First-principles data

We ran SevenNet-l3i5 (machine-learned potential) on tetragonal ordered ZrTe0.75Se0.25 (space group I4mm) and found that its transverse speed of sound in a polycrystal is 1.735 km/s and its elastic Debye temperature is 192.8 K.
When AlB2-type scandium diboride (uniaxial strain ∥ [0001]: +1.5%) is calculated with LDA, the density of states within about 0.2 eV of the Fermi level is 0.321 states/eV per atom, the mean Fermi velocity is 5.936 10⁵ m/s, the energy relative to the unstrained cell is 2.482 meV/atom and the uniaxial stress, positive in tension is 5.582 GPa.
When trigonal Pb2MgS2Se (space group P-3m1) is calculated with PET-OMAD-S (machine-learned potential), the bulk modulus is 58 GPa.
When tetragonal Mn3Ge (space group I4/mmm) is calculated with LDA (remark: not the ground state), the net magnetic moment is 1.05 μB per atom. Experiment gives it a saturation moment per atom of 0.23 μB (D0_22, 298 K, composition Mn3.4Ge).
We ran r2SCAN on AgPS (space group Pnma) (+1.2% biaxial strain in the (001) plane) and found that its lattice constant a is 12.14 Å, its lattice constant b is 3.584 Å, its lattice constant c is 5.804 Å, its density is 4.496 g/cm³, its mean distance to the nearest neighbour is 2.187 Å and its shortest distance from P to its first shell of neighbours is 2.075 Å.
When tetragonal CsZnTlF4 (space group I4mm) is calculated with r2SCAN, the volume is 18.2 Å³ per atom.
We ran evGW0@r2SCAN on rhombohedral B2AsSb (space group R3m) (uniaxial strain ∥ [1-100]: +1.5%) and found that its calculated smallest direct gap is 2.042 eV.
When LiH3SO (space group C2/m) is calculated with AFQMC, the cohesive energy is 3.286 eV/atom.
When cubic Pb2AlNbO6 (space group Fm-3m) is calculated with r2SCAN, the formation energy is -2.41 eV per atom.
When Mg3ZnS2Te2 (space group Pmm2) is calculated with PET-MAD-S 1.6 (machine-learned potential) (remark: without LO-TO splitting), the highest zone-center phonon frequency is 348 cm⁻¹.
When cubic Ru4Al3Ge (space group Im-3m) is calculated with PBEsol, the formation energy is -0.59 eV per atom.
We ran r2SCAN on A15 V3Sb (space group Pm-3n) and found that its formation energy is -0.28 eV per atom.